gas-phase ion-pair dissociation e⁻ + TaO$_2$I → TaOI⁺ + O⁻ + e⁻ by B2GP-PLYP-D3(BJ)//ωB97X-D3(BJ) (remark: not checked against measurements) => reaction threshold energy from thermochemistry at 0 K 13.33 eV
clean Si(001)-2×1, strained by +1.5% in its plane, reaction S (adatom) + Si (top layer) → S (top layer) + Si (adatom) (an adatom's exchange into the top layer), 2.44 nm² cell by transition-state theory on r²SCAN+rVV10 (remark: not checked against measurements; a bare dimer is flat rather than buckled in some state; a higher saddle may lie on the way; a structure isn't fully relaxed; its electronic state is in doubt; on this stretched face a flat dimer may be lower; the path was followed in a higher electronic state) => common logarithm of the reaction rate constant over the barrier (s⁻¹) at T = 400 °C -0.6, common logarithm of the reaction rate constant over the barrier (s⁻¹) at T = 600 °C 2.6, common logarithm of the reaction rate constant over the barrier (s⁻¹) at T = 800 °C 4.6, common logarithm of the reaction rate constant over the barrier (s⁻¹) at T = 1000 °C 6.0
reaction TaCp(CO)3* → Ta(CO)3* + (Cp)* on Si-terminated TaSi2(10-12) by RPBE//rev-vdW-DF2 (remark: the surface itself rearranges; the barrier may be far too high, as the path may not begin at the reactant's lowest pose; no saddle was found on the path) => proposed-path barrier height above the adsorbed initial state 1.57 eV
Y3Ag3Ga8 (space group Immm), r2SCAN structure, axes a < b < c by r²SCAN + spin-orbit coupling + Boltzmann transport with a constant mean free path (remark: the same calculation in r2SCAN missed its lab check) => apparent carrier density 1/(e·abs(⟨R$_H$⟩)) at 295 K 0.479 ×10²² cm⁻³, Hall mobility per nm of mean free path at 295 K 3.92 cm²/(V s)
hydroxylated m-ZrO$_2$($\bar{1}$11) at a bridging OH coverage of 4.5 nm⁻², surface O atom (bonded to 3 Zr, and to Hf of the adsorbate; 1.1 Å below the adsorbate-free surface's top heavy atom) beside the adsorbed product of the step O-H* + HfCl4 → O-HfCl3* + HCl, at a coverage of 0.75/nm² by r²SCAN ΔSCF on r²SCAN+rVV10 geometries (remark: its lab check passed, but had no case like this; the product may have lower forms) => binding energy E$_b$ of the oxygen 1s level with respect to the vacuum level of the surface without adsorbates (calibrated to one measured line) 534.45 eV, O 1s core-level shift with respect to the substrate line -0.21 eV, ΔBE_initial(O 1s) vs. substrate peak -0.23 eV, final-state contribution to the O 1s core-level shift relative to the substrate peak 0.02 eV
gaseous SnH3(NMe2), name: (dimethylamido)trihydridotin by CCSD(T)//ωB97X-D3(BJ) (remark: not checked against measurements; the ion is at best metastable) => adiabatic electron affinity -0.20 eV, vertical detachment energy of the anion 1.13 eV
diamond (C), Cu on a lattice site (CuC), neutral charge state, spin moment 3 μ$_B$, defect density 1×10²⁰ cm⁻³ by PBEsol (partly with r²SCAN force constants) + T-matrix and Boltzmann transport (remark: the same calculation in r2SCAN missed its lab check; leaves out scattering by the defect's spin or reorientation; from a small supercell, whose images affect the defect strongly) => mode-averaged phonon-defect scattering rate at ν = 4 THz 2.1 ns⁻¹, mode-averaged phonon-defect scattering rate at ν = 6 THz 77 ns⁻¹, mode-averaged phonon-defect scattering rate at ν = 8 THz 300 ns⁻¹, mode-averaged phonon-defect scattering rate at ν = 12 THz 53 ns⁻¹, mode-averaged phonon-defect scattering rate at ν = 16 THz 100 ns⁻¹, mode-averaged phonon-defect scattering rate at ν = 24 THz 100 ns⁻¹
isolated neutral B–Pd atom pair, most stable electronic state found, E = 0 for the dissociated atoms by scalar-relativistic LDA (remark: not checked against measurements) => interatomic potential energy U(r) at r = 0.4 Å 897.6 eV, interatomic potential energy U(r) at r = 0.45 Å 649.5 eV, interatomic potential energy U(r) at r = 0.5 Å 482.3 eV, interatomic potential energy U(r) at r = 0.6 Å 278.4 eV, interatomic potential energy U(r) at r = 0.7 Å 161.1 eV, interatomic potential energy U(r) at r = 0.8 Å 90.10 eV
the gas-phase dissociation Ni(PF3)4 → Ni(PF3)3 + PF3 by B2GP-PLYP-D3(BJ)//ωB97X-D3(BJ) (remark: not checked against measurements) => bond dissociation energy at 0 K 2.01 eV
the reactant complex of the gas-phase reaction MoOF4 + Si(OH)3(Si(OH)3) → MoO(Si(OH)3)F3 + SiF(OH)3, singlet; second reactant: a molecular model of an oxygen vacancy, which is an Si-Si bond; surface modeled: silica by r²SCAN-D4//ωB97X-D3(BJ) (remark: not checked against measurements) => enthalpy change from the free reactants at 298 K -82.1 kJ/mol
Ti6Si2B (space group P-62m), r2SCAN structure by DFT-r2SCAN => product of bulk resistivity and electron mean free path for current along a, with constant mean free path 44.1 ×10⁻¹⁶ Ω m², product of bulk resistivity and electron mean free path for current along c, with constant mean free path 7.98 ×10⁻¹⁶ Ω m², ρλ (constant λ, from direction-averaged σ) 17.6 ×10⁻¹⁶ Ω m²
zinc-blende BP (space group F$\bar{4}$3m, No. 216), As-on-B substitution (AsB), +2 charge state, excluding phonon scattering by free carriers by HSE06 (partly with r²SCAN force constants) + T-matrix and Boltzmann transport (remark: the same calculation in r2SCAN missed its lab check on dopants that give free carriers; from a small supercell, whose images affect the defect strongly) => defect concentration n$_d$ that lowers κ$_L$ by 10% at room temperature 1.5e+18 cm⁻³, defect concentration n$_d$ that lowers κ$_L$ by 50% at room temperature 3.5e+19 cm⁻³